DFT results

the gas-phase ligand exchange Mo(CH2CHCH2)Cp(CO)2 + Zn(C2H5)2 → Mo(C2H5)Cp(CO)2 + Zn(CH2CHCH2)(C2H5) was studied in ωB97X-D3(BJ), where its Mo-C bond length in the first product (bond formed by the reaction) equals 2.18 angstrom, its Mo–C Mayer bond order in the first product (new bond) equals 0.90, its Hirshfeld stockholder charge on the first product's molybdenum atom equals 0.36 e, its Zn–C internuclear separation for the new bond in the second-listed product equals 1.96 angstrom, its Mayer bond order of the second product's new zinc–carbon bond equals 1.02 and its Zn Hirshfeld charge (product 2) equals 0.49 e.
gaseous Mo(CO)6 was studied in PBE0-D3(BJ), where its d(Mo-C), centre to ligand equals 2.051 angstrom, its intrinsic atomic orbital charge on the central Mo equals 0.21 e and its QTAIM charge on the central Mo equals 1.33 e.